Calculated properties

Compound	Space group	Theory	Bulk over shear modulus	Longitudinal sound speed [km/s]	Transverse sound speed [km/s]	Mean sound speed [km/s]	Debye temperature [K]	Minimum lattice thermal conductivity [W/(m K)]
ZnN2F2	No. 164	r²SCAN+rVV10	2.92	3.61	1.75	1.97	245	0.69